r²SCAN+rVV10 predicts that the reaction O-H* + Sn(OMe)4 → O-Sn(OMe)3* + MeOH (first ligand exchange) on hydroxylated wurtzite ZnO(0001) with 5.6 bridging OH/nm² (1.08 nm² cell) (remark: the polar slab has an unscreened field) has a H-O distance at the transition state (a bond that the reaction forms) of 1.16 Å, a Sn-O distance at the transition state (a bond that the reaction forms) of 2.02 Å, a O-H distance at the transition state (a bond that the reaction breaks) of 1.29 Å, a Sn-O distance at the transition state (a bond that the reaction breaks) of 2.25 Å and a lower bound on the transition state's imaginary frequency of 709 cm-1.
B2GP-PLYP-D3(BJ)//ωB97X-D3(BJ) gives the gas-phase dissociation MnCp2 → MnCp + Cp (remark: not checked against measurements; a ground state's spin is unsure) a bond dissociation energy at 0 K of 2.78 eV.
RPBE ΔSCF on r²SCAN+rVV10 geometries gives a Hf atom (bonded to 4 Br, and to O of the surface) of intact adsorbed HfBr4 on fully oxygen-covered TiN(111), with the O adatoms extending the N sublattice and a third of them carrying H (coverage 1.08 per nm²) (remark: not checked against measurements; an idealized termination; less sure for a transition metal in a compound) a core-level Hf 4f7/2 binding-energy shift (relative to Hf bonded to 4 Br in gaseous HfBr4, after adding the adsorbate-free surface's work function) of -3.55 eV.
r²SCAN+rVV10 predicts that the reaction Mo(C6H6)2 → C12H11Mo* + H* (by C-H scission) at a full inhibitor layer of acetic acid (bound by AcOH → C2H3O2* + ½ H2; 7.4 per nm²) on pristine W(110) (1.48 nm² cell) (remark: not checked against measurements; from a constrained structure, not a true saddle; the inhibitors move aside, over an unknown barrier) has an activation barrier (from the adsorbed state) of 6.87 eV.
ωB97X-D3(BJ) gives gaseous Cu(acac)(OH2) (name: (acetylacetonato)(aqua)copper) a Hirshfeld charge on the Cu atom of 0.32 e, a Hirshfeld charge on the acetylacetonato ligand of -0.45 e and a Hirshfeld charge on the aqua ligand of 0.13 e.
HSE06 on r²SCAN geometries gives an In atom (neighbours O at 2.03, 2.10, 2.15 and 2.23 Å; H at 1.83 Å; nearest metal Ga at 2.96 Å; 1.83 Å from the defect) at an O vacancy holding one H (charge +1; as H on metal; the missing O was bonded to 3 In; nearest metals In at 1.9 Å, In at 2.1 Å, In at 2.1 Å, Zn at 3.2 Å and Zn at 3.4 Å) in underdense amorphous InGaZnO4 of density 4.75 g/cm³ (remark: such values missed their lab check, which had only other elements; a learned potential made the glass) a quadrupole coupling C_Q of ¹¹⁵In of 224 MHz and a field-gradient asymmetry η of 0.79.
LAK on r²SCAN geometries predicts that lead-doped SnO2 (space group P42/mnm) with 4.17% of the tin substituted (1.1×10²¹ dopant atoms/cm³) (periodic array of neutral dopants, at the undoped r2SCAN lattice, no spin-orbit coupling) (remark: not checked against measurements) has a dopant scattering potential for electrons (rms matrix element times cell volume, between states 0.65 Å⁻¹ apart and 1.50 eV from the band edge) of 210 eV Å³.
r2SCAN gives the Σ33(714)[11-2] symmetric tilt GB in fcc Cu (remark: not checked against measurements) a work of separation of 2.94 J/m².